trigonal Co5PtAu6O12 (space group #162) was studied in r2SCAN+U, where its G-modulus equals 44 GPa and its modulus of elasticity in tension equals 121 GPa. tetragonal BaSnAs2 (space group #140) was studied in r2SCAN+rVV10, where its G-modulus equals 29 GPa and its modulus of elasticity in tension equals 72 GPa.